First-principles data

| Compound | Symmetry | Case | Functional | Remark | Result |
|---|---|---|---|---|---|
| monoclinic hafnium dioxide | - | Si-Si pair (Si_Hf–Si_Hf), total magnetic moment 0 μB for q = 0 and 1 μB for q = -1 | DFT-r2SCAN | one charge is never the lowest (negative U); such values missed their lab check | E_rel (q = 0, from the q = -1 geometry) 2.32 eV |
| bixbyite In2O3 | Ia-3 | Co on In's site, on the In site with 6 O neighbours at a mean 2.18 Å, net spin 1 μB at charge +1 and 2 μB at charge 0, in a metastable form at charge 0 | DFT-r2SCAN | a lower electronic state was found; such values missed their lab check | E_rel (q = +1, from the q = 0 geometry) 0.87 eV; S (q = +1, from the q = 0 geometry) 20; effective vibrational energy ħΩ of the charge +1 state along the +1/0 configuration coordinate 38 meV; E_rel (q = 0, from the q = +1 geometry) 0.91 eV; S (q = 0, from the q = +1 geometry) 23; effective vibrational energy ħΩ of the charge 0 state along the +1/0 configuration coordinate 34 meV |
| 4H-silicon carbide | - | Si-Al pair (Si_C–Al_Si), on the quasi-cubic site of C and the quasi-cubic site of Si, net spin 1 μB at charge 0 and 0 μB at charge -1 | DFT-HSE06 | the pair isn't bound at some charges; such values missed their lab check | E_rel (q = 0, from the q = -1 geometry) 0.41 eV; S (q = 0, from the q = -1 geometry) 7.2; effective vibrational energy ħΩ of the charge 0 state along the 0/-1 configuration coordinate 49 meV; E_rel (q = -1, from the q = 0 geometry) 0.44 eV; S (q = -1, from the q = 0 geometry) 7.1; effective vibrational energy ħΩ of the charge -1 state along the 0/-1 configuration coordinate 55 meV |
| diamond cubic silicon | Fd-3m, cubic | interstitial Ru, total magnetic moment 1 μB for q = +1 and 2 μB for q = 0 | DFT-HSE06 | such values missed their lab check | E_rel (q = +1, from the q = 0 geometry) 0.03 eV; S (q = +1, from the q = 0 geometry) 1.3; effective vibrational energy ħΩ of the charge +1 state along the +1/0 configuration coordinate 22 meV; E_rel (q = 0, from the q = +1 geometry) 0.03 eV; S (q = 0, from the q = +1 geometry) 1.3; effective vibrational energy ħΩ of the charge 0 state along the +1/0 configuration coordinate 22 meV |
| monoclinic ZrO2 | P21/c | Ir on Zr's site, net spin 1 μB at charge 0 and 0 μB at charge -1 | DFT-HSE06 | such values missed their lab check | E_rel (q = 0, from the q = -1 geometry) 0.82 eV; S (q = 0, from the q = -1 geometry) 15; effective vibrational energy ħΩ of the charge 0 state along the 0/-1 configuration coordinate 46 meV; E_rel (q = -1, from the q = 0 geometry) 0.82 eV; S (q = -1, from the q = 0 geometry) 15; effective vibrational energy ħΩ of the charge -1 state along the 0/-1 configuration coordinate 45 meV |
| cubic Y2O3 | Ia-3 | Sb on Y's site, on the Y site with 6 O neighbours at a mean 2.28 Å, net spin 1 μB at charge +1 and 0 μB at charge 0 | DD-r2SCAN | one charge is never the lowest (negative U); such values missed their lab check | E_rel (q = +1, from the q = 0 geometry) 1.46 eV; S (q = +1, from the q = 0 geometry) 34; effective vibrational energy ħΩ of the charge +1 state along the +1/0 configuration coordinate 38 meV; E_rel (q = 0, from the q = +1 geometry) 1.54 eV; S (q = 0, from the q = +1 geometry) 40; effective vibrational energy ħΩ of the charge 0 state along the +1/0 configuration coordinate 35 meV |